Calculations on NbTa2C3 (C2/m) with HSE06 yield a theoretical VBM–CBM gap of 0.00 eV.
With r²SCAN, we obtain for AgBiSBr2 (Cmcm) a B0 of 38 GPa.